Calculated properties

FeB4 (space group Pnnm), (001) surface, 4.5 Å film
functional: PBEsol
mean density of states in a window of roughly ±0.2 eV centred on E_F: 0.437 states/eV per atom

CuAl5 (space group Pmmm)
functional: mBEEF
mean density of states in a window of roughly ±0.2 eV centred on E_F: 0.335 states/eV per atom

Sr2LaF8 (space group Immm), (001) surface, 6.1 Å film
functional: PBEsol
mean density of states in a window of roughly ±0.2 eV centred on E_F: 0.997 states/eV per atom

Sc4PS4 (space group I4/m), (110) surface, 11.5 Å film
functional: LDA
mean density of states in a window of roughly ±0.2 eV centred on E_F: 0.276 states/eV per atom

tetragonal Ti2Co2Pd (space group P4/mbm, no. 127)
functional: r2SCAN+rVV10
mean density of states in a window of roughly ±0.2 eV centred on E_F: 0.877 states/eV per atom

Ni6AuZn5 (space group P2/m), (001) surface, 18.7 Å film
functional: HSE06
mean density of states in a window of roughly ±0.2 eV centred on E_F: 0.248 states/eV per atom

tetragonal ScHf4Rh5 (space group P4/mmm, no. 123), (101) slab, 12.6 Å thick
functional: PBEsol
mean density of states in a window of roughly ±0.2 eV centred on E_F: 0.858 states/eV per atom

Pd3Cu, slab model of the (0001) surface, ca. 9 Å thick, outermost copper exchanged for manganese
functional: SOGGA
remark: doubtful
mean density of states in a window of roughly ±0.2 eV centred on E_F: 1.053 states/eV per atom

hexagonal NbPtCu (space group P-6m2, no. 187), (11-20) slab, 10.8 Å thick
functional: BEEF-vdW
mean density of states in a window of roughly ±0.2 eV centred on E_F: 0.921 states/eV per atom

cubic VW3 (space group Fm-3m, no. 225)
functional: PBEsol
mean density of states in a window of roughly ±0.2 eV centred on E_F: 0.417 states/eV per atom
mean Fermi speed: 7.066 10⁵ m/s

hexagonal ZrZn3 (space group P63/mmc, no. 194), (0001) slab, 10.8 Å thick
functional: r2SCAN+SOC
mean density of states in a window of roughly ±0.2 eV centred on E_F: 0.592 states/eV per atom

tetragonal LaRuNiGa2 (space group P4/nmm, no. 129), (100) slab, 8.7 Å thick
functional: LDA
remark: doubtful
mean density of states in a window of roughly ±0.2 eV centred on E_F: 0.615 states/eV per atom

tetragonal GaGe2Bi (space group I-42d, no. 122), (110) slab, 4.2 Å thick
functional: r2SCAN+SOC
mean density of states in a window of roughly ±0.2 eV centred on E_F: 0.306 states/eV per atom

orthorhombic ScPt2Si (space group Cmcm, no. 63)
functional: LDA
mean density of states in a window of roughly ±0.2 eV centred on E_F: 0.294 states/eV per atom

tetragonal TiTa2Ru4Al (space group P4/mmm, no. 123), (110) slab, 8.7 Å thick
functional: r2SCAN
mean density of states in a window of roughly ±0.2 eV centred on E_F: 0.511 states/eV per atom

Au3InSb2 (space group I4/mmm), (001) surface, 8.6 Å film
functional: HSE06
mean density of states in a window of roughly ±0.2 eV centred on E_F: 0.340 states/eV per atom

TiNb2B2 (space group P4/mbm), (101) surface, 11.5 Å film
functional: r2SCAN
mean density of states in a window of roughly ±0.2 eV centred on E_F: 0.670 states/eV per atom

hexagonal YCuZn (space group P-62m, no. 189), (10-10) slab, 18.3 Å thick
functional: r2SCAN
mean density of states in a window of roughly ±0.2 eV centred on E_F: 0.815 states/eV per atom

CaRhSi (space group P4/nmm), (100) surface, 14.3 Å film
functional: r2SCAN
mean density of states in a window of roughly ±0.2 eV centred on E_F: 0.521 states/eV per atom

tetragonal ZrTi2C3 (space group I4/mmm, no. 139)
functional: LDA
mean density of states in a window of roughly ±0.2 eV centred on E_F: 0.147 states/eV per atom

tetragonal ScAl2Si (space group I-4m2, no. 119), (100) slab, 7.7 Å thick
functional: r2SCAN
mean density of states in a window of roughly ±0.2 eV centred on E_F: 0.491 states/eV per atom

orthorhombic Ni2SnSb (space group Pmmn, no. 59), (100) slab, 11.9 Å thick
functional: PBEsol
mean density of states in a window of roughly ±0.2 eV centred on E_F: 0.590 states/eV per atom

trigonal Au2AgInSb (space group P3m1, no. 156), (11-20) slab, 6.4 Å thick
functional: HSE06
remark: doubtful
mean density of states in a window of roughly ±0.2 eV centred on E_F: 0.302 states/eV per atom

marcasite-type CoSe2
functional: r2SCAN
mean density of states in a window of roughly ±0.2 eV centred on E_F: 0.871 states/eV per atom